Compound & Space group & Case & Theory & μ(Os) in the lowest-energy state [μ_B] & Defect relaxation volume in the ground state [Å^3] & Shortest Os-B distance in the lowest-energy state [Å] \\
\hline
NbB2 (niobium diboride) & P6/mmm & migration of the Os interstitial & r²SCAN & 0 & 25.5 & 1.99 \\